DFT results

triclinic ordered K0.25Na1.75BaMgP2O8 in P1, sodium self-interstitial (Na_i) by DFT-r2SCAN => V(host + one Na atom) − V(host) 35.1 Å³